Compound & Case & Method & Remark & A$_{iso}$(¹⁷⁷Hf) [MHz] & Dipolar ¹⁷⁷Hf hyperfine coupling constant T (A∥ = a$_{iso}$ + 2T) [MHz] \\
\hline
ferroelectric orthorhombic hafnia & nitrogen incorporated on the oxygen sublattice complexed with scandium incorporated on the hafnium sublattice, charge +1, spin 1/2, on the O site with 3 Hf at a mean 2.10 Å, about C1 symmetry, nucleus: Hf with 7 O at 2.05 to 2.41 Å, 3.22 Å from the atom with the most spin & r2SCAN on HSE06 geometries & the electron may be partly the host's own; the isotropic part lacks core polarization & 19.7 & 1.92 \\